{"formula": "ScAsS", "sg": "P4/nmm, No. 129", "xc": "PBEsol", "remark": "without LO-TO splitting", "highest optical phonon frequency at Γ [cm-1]": 284}
{"formula": "Zn4SeSPo2", "sg": "I-4", "case": "+1% uniaxial strain along [110]", "xc": "PBEsol", "remark": "without LO-TO splitting", "highest optical phonon frequency at Γ [cm-1]": 284}
{"formula": "TiNi5", "sg": "Cmmm, No. 65", "case": "uniaxial strain ∥ [001]: -3%, transverse dimensions constant", "xc": "r²SCAN", "remark": "without LO-TO splitting", "highest optical phonon frequency at Γ [cm-1]": 304}
{"formula": "Na2Cu2HfTe4", "sg": "C2/m, No. 12", "xc": "MACE-MPA-0 (machine-learned potential)", "remark": "without LO-TO splitting", "highest optical phonon frequency at Γ [cm-1]": 146}